{"formula": "SiBr4 adsorbate on a fluorinated α-Al2O3(0001) slab, 15.3 bridging F atoms/nm²", "case": "non-dissociative adsorption, θ = 0.73 nm⁻²", "xc": "r2SCAN+rVV10", "shortest nonbonded distance from adsorbate Br to surface F [Å]": 3.35, "largest change in Br-Si bond length on adsorption [Å]": -0.001}